Calculations on RuO4 adsorbed on a full inhibitor layer of isopropanol (bound by iPrOH → C3H7O* + ½ H2; 3.4 per nm²), less one molecule per cell, on bare Cu(111) surface (slab cell with a surface area of 1.48 nm²) with transition-state theory on optB88-vdW//r²SCAN+rVV10 (remark: not checked against measurements; the inhibitors move aside, over an unknown barrier; with estimated vibrations) yield a molecular desorption activation energy from the local Arrhenius slope at 250 °C of 2.85 eV, a log10(k_des/s⁻¹) for molecular desorption at 150 °C of -17.0, a log10(k_des/s⁻¹) for molecular desorption at 250 °C of -10.4 and a log10(k_des/s⁻¹) for molecular desorption at 350 °C of -6.1.
With transition-state theory on optB88-vdW//r²SCAN+rVV10, we obtain for tricarbonyl(cycloheptatriene)molybdenum adsorbed on a full inhibitor layer of 3-hexyne (bound by hexyne → C6H9* + ½ H2; 2.8 per nm²), less one molecule per cell, on pristine TiN(100) (slab cell with a surface area of 1.78 nm²) (remark: not checked against measurements; its electronic state is in doubt; with estimated vibrations) a molecular desorption activation energy from the local Arrhenius slope at 250 °C of 1.31 eV, a log10(k_des/s⁻¹) for molecular desorption at 150 °C of 4.5, a log10(k_des/s⁻¹) for molecular desorption at 250 °C of 7.5 and a log10(k_des/s⁻¹) for molecular desorption at 350 °C of 9.6.
With transition-state theory on HSE06-D3(BJ)//r²SCAN+rVV10, we obtain for MoO2Cl2 adsorbed on a full inhibitor layer of (dimethylamino)dimethyl(3,3,3-trifluoropropyl)silane (bound by SiMe2(C2H4CF3)(NMe2) + H* → SiC5H10F3* + C2H7N; 1.8 per nm²), less one molecule per cell, on amorphous Al₂O₃ film surface with an areal OH density of 7.2/nm² (slab cell with a surface area of 1.11 nm²) (remark: not checked against measurements; one patch of a glass that a learned potential made; the slab has a lower form; with estimated vibrations) a molecular desorption activation energy from the local Arrhenius slope at 400 °C of 1.61 eV, a log10(k_des/s⁻¹) for molecular desorption at 250 °C of 2.3, a log10(k_des/s⁻¹) for molecular desorption at 400 °C of 5.7 and a log10(k_des/s⁻¹) for molecular desorption at 550 °C of 7.9.
With transition-state theory on optB88-vdW//r²SCAN+rVV10, we obtain for dichlorobis(cyclopentadienyl)hafnium adsorbed on bare Co(0001) surface (slab cell with a surface area of 0.84 nm²) (remark: not checked against measurements; crowded by its periodic images; the adsorbed molecule has a nearly broken bond) a molecular desorption activation energy from the local Arrhenius slope at 250 °C of 1.61 eV, a log10(k_des/s⁻¹) for molecular desorption at 150 °C of -1.1, a log10(k_des/s⁻¹) for molecular desorption at 250 °C of 2.6, a log10(k_des/s⁻¹) for molecular desorption at 350 °C of 5.1 and a log10(k_des/s⁻¹) for molecular desorption at 450 °C of 6.8.
With transition-state theory on rev-vdW-DF2//r²SCAN+rVV10, we obtain for MoO2Cl2 adsorbed on a full inhibitor layer of pinacolborane (bound by HBpin → BC6H12O2* + ½ H2; 2.6 per nm²), less one molecule per cell, on bare Mo(110) surface (slab cell with a surface area of 1.54 nm²) (remark: not checked against measurements; with estimated vibrations) a molecular desorption activation energy from the local Arrhenius slope at 400 °C of 5.05 eV, a log10(k_des/s⁻¹) for molecular desorption at 250 °C of -30.5, a log10(k_des/s⁻¹) for molecular desorption at 400 °C of -19.6 and a log10(k_des/s⁻¹) for molecular desorption at 550 °C of -12.8.
With transition-state theory on r²SCAN+rVV10, we obtain for tricarbonyl(trimethylenemethane)ruthenium adsorbed on a full inhibitor layer of pinacolborane (bound by HBpin → BC6H12O2* + ½ H2; 2.5 per nm²), less one molecule per cell, on bare Ru(0001) (1.57 nm² cell) (remark: not checked against measurements; with estimated vibrations) a molecular desorption activation energy from the local Arrhenius slope at 250 °C of 4.11 eV, a log10 of the prefactor of molecular desorption in s⁻¹ at 250 °C of 18.2, a log10(k_des/s⁻¹) for molecular desorption at 150 °C of -30.8, a log10(k_des/s⁻¹) for molecular desorption at 250 °C of -21.4 and a log10(k_des/s⁻¹) for molecular desorption at 350 °C of -15.1.
With transition-state theory on r²SCAN+rVV10, we obtain for tetrakis(dimethylamido)hafnium adsorbed on a full inhibitor layer of (dimethylamino)trimethylsilane (bound by SiMe3(NMe2) + H* → SiC3H9* + C2H7N; 2.5 per nm²), less one molecule per cell, on amorphous Si₂N₂O substrate exposing 1.7 NH₂, 3.4 OH and 3.4 NH sites per square nanometer (slab cell with a surface area of 1.18 nm²) (remark: not checked against measurements; one patch of a glass that a learned potential made; the slab has a lower form; with estimated vibrations) a molecular desorption activation energy from the local Arrhenius slope at 250 °C of 0.72 eV, a log10 of the prefactor of molecular desorption in s⁻¹ at 250 °C of 19.1, a log10(k_des/s⁻¹) for molecular desorption at 150 °C of 10.5 and a log10(k_des/s⁻¹) for molecular desorption at 250 °C of 12.2.
Calculations on H2O adsorbed on a full inhibitor layer of ethanethiol (bound by EtSH + OH* → C2H5S* + H2O; 3.3 per nm²) on amorphous HfO₂ film surface with an areal OH density of 6.7/nm² (slab cell with a surface area of 1.19 nm²) with transition-state theory on r²SCAN+rVV10 (remark: this method missed its lab check on layers' densities and losses; one patch of a glass that a learned potential made; the reference surface relaxed to a lower form) yield a molecular desorption activation energy from the local Arrhenius slope at 250 °C of 0.62 eV, a log10 of the prefactor of molecular desorption in s⁻¹ at 250 °C of 16.0, a log10(k_des/s⁻¹) for molecular desorption at 150 °C of 8.6, a log10(k_des/s⁻¹) for molecular desorption at 250 °C of 10.0, a log10(k_des/s⁻¹) for molecular desorption at 350 °C of 11.0 and a log10(k_des/s⁻¹) for molecular desorption at 450 °C of 11.6.
Calculations on HfCl4 adsorbed on a full inhibitor layer of (dimethylamino)trimethylsilane (bound by SiMe3(NMe2) → SiC5H14N* + ½ H2; 2.0 per nm²), less one molecule per cell, on bare W₂N(001) isostructural with tetragonal β-Mo₂N (slab cell with a surface area of 1.46 nm²) with transition-state theory on r²SCAN+rVV10 (remark: not checked against measurements; its electronic state is in doubt; the slab has a lower form; with estimated vibrations) yield a molecular desorption activation energy from the local Arrhenius slope at 250 °C of 3.70 eV, a log10 of the prefactor of molecular desorption in s⁻¹ at 250 °C of 18.6, a log10(k_des/s⁻¹) for molecular desorption at 150 °C of -25.5, a log10(k_des/s⁻¹) for molecular desorption at 250 °C of -17.1 and a log10(k_des/s⁻¹) for molecular desorption at 350 °C of -11.3.
With transition-state theory on r²SCAN+rVV10, we obtain for H2O adsorbed on a full inhibitor layer of 3-hexyne (bound by hexyne + H* → C6H11*; 2.7 per nm²) on native oxide of tungsten, modeled as amorphous WO₃ with 4.1 OH per nm² (slab cell with a surface area of 1.46 nm²) (remark: this method missed its lab check on layers' densities and losses; one patch of a glass that a learned potential made) a molecular desorption activation energy from the local Arrhenius slope at 250 °C of 0.35 eV, a log10 of the prefactor of molecular desorption in s⁻¹ at 250 °C of 15.5, a log10(k_des/s⁻¹) for molecular desorption at 150 °C of 11.3, a log10(k_des/s⁻¹) for molecular desorption at 250 °C of 12.1, a log10(k_des/s⁻¹) for molecular desorption at 350 °C of 12.6 and a log10(k_des/s⁻¹) for molecular desorption at 450 °C of 13.0.
Calculations on tetrakis(tert-butoxo)hafnium adsorbed on 4H-SiC(0001), with one OH on each top Si atom (1.80 nm² cell) with transition-state theory on HSE06-D3(BJ)//r²SCAN+rVV10 (remark: not checked against measurements; on the hexagonally stacked one of this polytype's two terraces) yield a molecular desorption activation energy from the local Arrhenius slope at 250 °C of 0.78 eV, a log10(k_des/s⁻¹) for molecular desorption at 150 °C of 10.1, a log10(k_des/s⁻¹) for molecular desorption at 250 °C of 11.9 and a log10(k_des/s⁻¹) for molecular desorption at 350 °C of 13.0.
With transition-state theory on optB88-vdW//r²SCAN+rVV10, we obtain for tricarbonyl(trimethylenemethane)ruthenium adsorbed on a full inhibitor layer of butanethiol (bound by BuSH → C4H9S* + H*; 2.5 per nm²), less one molecule per cell, on bare TiC(100) (1.21 nm² cell) (remark: not checked against measurements; with estimated vibrations) a molecular desorption activation energy from the local Arrhenius slope at 250 °C of 1.45 eV, a log10(k_des/s⁻¹) for molecular desorption at 150 °C of 2.7, a log10(k_des/s⁻¹) for molecular desorption at 250 °C of 6.0 and a log10(k_des/s⁻¹) for molecular desorption at 350 °C of 8.2.
With transition-state theory on rev-vdW-DF2//r²SCAN+rVV10, we obtain for MoCl5 adsorbed on a full inhibitor layer of butylsilane (bound by SiH3(nBu) → SiC4H11* + ½ H2; 4.7 per nm²), less one molecule per cell, on bare W(110) (1.48 nm² cell) (remark: not checked against measurements; the adsorbed precursor is ionized, so this holds only at about one per cell; the reference layer relaxed to a lower form; with estimated vibrations) a molecular desorption activation energy from the local Arrhenius slope at 400 °C of 1.51 eV, a log10(k_des/s⁻¹) for molecular desorption at 250 °C of 2.3, a log10(k_des/s⁻¹) for molecular desorption at 400 °C of 5.6 and a log10(k_des/s⁻¹) for molecular desorption at 550 °C of 7.6.
With transition-state theory on optB88-vdW//r²SCAN+rVV10, we obtain for H2 adsorbed on hydroxylated monoclinic ZrO2(-111), with 4.5 bridging OH per nm², carrying the product of O-H* + RuCpEt(CO)2 → O-RuEt(CO)2* + CpH (1.33 nm² cell) (remark: not checked against measurements; the reference surface relaxed to a lower form) a molecular desorption activation energy from the local Arrhenius slope at 250 °C of 0.01 eV, a log10(k_des/s⁻¹) for molecular desorption at 150 °C of 12.4, a log10(k_des/s⁻¹) for molecular desorption at 250 °C of 12.5, a log10(k_des/s⁻¹) for molecular desorption at 350 °C of 12.5 and a log10(k_des/s⁻¹) for molecular desorption at 450 °C of 12.4.
With transition-state theory on r²SCAN+rVV10, we obtain for MoCl5 adsorbed on a full inhibitor layer of (dimethylamino)trimethylsilane (bound by SiMe3(NMe2) + H* → SiC3H9* + C2H7N; 3.4 per nm²), less one molecule per cell, on Si(100)-(2×1), with one OH and one H on each dimer, and every OH on the same side of the row (1.18 nm² cell) (remark: not checked against measurements; an electron may have moved between the precursor and the surface; with estimated vibrations) a molecular desorption activation energy from the local Arrhenius slope at 400 °C of 1.01 eV, a log10 of the prefactor of molecular desorption in s⁻¹ at 400 °C of 16.4, a log10(k_des/s⁻¹) for molecular desorption at 250 °C of 6.6, a log10(k_des/s⁻¹) for molecular desorption at 400 °C of 8.8 and a log10(k_des/s⁻¹) for molecular desorption at 550 °C of 10.1.
With transition-state theory on rev-vdW-DF2//r²SCAN+rVV10, we obtain for bis(ethylcyclopentadienyl)ruthenium adsorbed on a-Si₃N₄ with 4.3 F/nm² and 4.3 NH/nm² (slab cell with a surface area of 1.16 nm²) (remark: not checked against measurements; crowded by its periodic images; one patch of a glass that a learned potential made; the slab has a lower form) a molecular desorption activation energy from the local Arrhenius slope at 250 °C of 0.66 eV, a log10(k_des/s⁻¹) for molecular desorption at 150 °C of 9.5, a log10(k_des/s⁻¹) for molecular desorption at 250 °C of 11.0, a log10(k_des/s⁻¹) for molecular desorption at 350 °C of 12.0 and a log10(k_des/s⁻¹) for molecular desorption at 450 °C of 12.7.